First-principles data

Crystal, System, Method, Remark, Minimum log10 ratio of the uptake rate on Mo(110) to that on SiO₂ at 150 °C, Minimum log10 ratio of the uptake rate on Mo(110) to that on SiO₂ at 250 °C, Minimum log10 ratio of the uptake rate on Mo(110) to that on SiO₂ at 350 °C, Upper limit of log10(R_Mo(110)/R_SiO₂) for uptake at 150 °C, Upper limit of log10(R_Mo(110)/R_SiO₂) for uptake at 250 °C, Upper limit of log10(R_Mo(110)/R_SiO₂) for uptake at 350 °C
clean Mo(110) vs. amorphous SiO₂ with 4.1 OH/nm², "initial uptake of bis(ethylbenzene)molybdenum after the inhibitor acetylacetone (enol) (100 Pa; a layer with a one-molecule gap in each cell wherever it stays), precursor partial pressure 10 Pa", transition-state theory on rev-vdW-DF2//r2SCAN+rVV10 (no better than guessing on published processes), "this method missed its lab check on sticking probabilities; first steps on ideal surfaces, not a film's selectivity; one patch of a glass that a learned potential made; the limits are for a further step that takes 1 s or no time; the slab has a lower form; this approach missed its lab check on selectivity; uptake on Mo(110) may be too high; uptake on SiO2 is rough", 1.5, 1.1, 0.9, 3.8, 5.6, 6.9